DFT results

Formula; Symmetry; Method; Result
RbPrTe4 (rubidium praseodymium telluride); #125; r2SCAN+rVV10 shifted to the HSE06 gap; "refractive index in the long-wavelength limit 2.93; ion-clamped dielectric constant 8.60; optical constant n at 589 nm 4.09; zero-frequency electronic birefringence Δn(0) 0.775; double refraction for 589 nm light 1.867; direct absorption onset at α = 1 μm⁻¹ 1.88 eV"
C32H28N6NiO4; #2; r2SCAN+rVV10 shifted to the HSE06 gap; "refractive index in the long-wavelength limit 1.76; ion-clamped dielectric constant 3.11; optical constant n at 589 nm 1.80; zero-frequency electronic birefringence Δn(0) 0.226; double refraction for 589 nm light 0.249; V-number 27"